Simulation summary

1. bare Ru(0001), H2O adsorbed on a full inhibitor layer of butylamine (bound by BuNH2 → C4H10N* + ½ H2; 2.5 per nm²), 1.57 nm² cell: rev-vdW-DF2//r²SCAN+rVV10 (remark: r2SCAN+rVV10 missed its lab check on layers' densities and losses) adsorption energy for molecular (undissociated) adsorption, negative if favorable -0.59 eV
2. clean molybdenum (110) surface, tetrakis(dimethylamido)hafnium adsorbed on a full inhibitor layer of bis(dimethylamino)dimethylsilane (bound by SiMe2(NMe2)2 → SiC6H17N2* + ½ H2; 2.0 per nm²), supercell area of 1.54 nm²: optB88-vdW//r²SCAN+rVV10 (remark: not checked against measurements) adsorption energy for molecular (undissociated) adsorption, negative if favorable -0.86 eV
3. bare NiAl(110), tetrakis(dimethylamido)hafnium adsorbed on a full inhibitor layer of aniline (bound by aniline → C6H6N* + ½ H2; 4.3 per nm²), less one molecule per cell,, 0.92 nm² cell: rev-vdW-DF2//r²SCAN+rVV10 (remark: not checked against measurements; crowded by its periodic images) adsorption energy for molecular (undissociated) adsorption, negative if favorable -0.72 eV
4. bare TiN(100), (2,4-dimethylpentadienyl)(ethylcyclopentadienyl)ruthenium adsorbed on a full inhibitor layer of ethanol (bound by EtOH → C2H5O* + ½ H2; 6.7 per nm²), 1.78 nm² cell: rev-vdW-DF2//r²SCAN+rVV10 (remark: not checked against measurements) adsorption energy for molecular (undissociated) adsorption, negative if favorable -0.48 eV